An In atom (neighbours O at 2.03, 2.10, 2.13, 2.13 and 2.30 Å; nearest metal Ga at 2.89 Å; 2.46 Å from the defect) at interstitial H (charge +1; as a hydroxyl; nearest metals In at 2.5 Å, Ga at 2.5 Å, Zn at 2.5 Å, In at 2.5 Å and In at 3.0 Å) in amorphous InGaZnO$_4$ (a-InGaZnO$_4$) was studied in LAK on r2SCAN geometries (remark: such values missed their lab check, which had only other elements; a learned potential made the glass), where its nuclear quadrupole interaction constant C_Q(¹¹⁵In) equals 218 MHz and its η (EFG) equals 0.38.

Within HSE06, an O-site vacancy in quartz (silicon(IV) oxide) (P3$_2$21) (charge state -1, total spin 1/2, approximate point group C1) (remark: a lower, rearranged state exists) is found to have a total spin population on the O atoms of 0.31 electrons and a total spin population on the Si atoms of 0.69 electrons.